First-principles data

clean GaSb(110), reaction SbH3(g) → SbH2* + H* (dissociative adsorption; SbH2 goes to the Ga atom and H to the Sb atom) at two bonded surface atoms (bare Ga and bare Sb), 1.58 nm² cell / r2SCAN+rVV10 / Sb-Ga distance at the transition state (a bond that the reaction forms): 2.81 Å / H-Sb distance at the transition state (a bond that the reaction forms): 2.10 Å / Sb-H distance at the transition state (a bond that the reaction breaks): 2.26 Å / lower bound on the transition state's imaginary frequency: 460 cm-1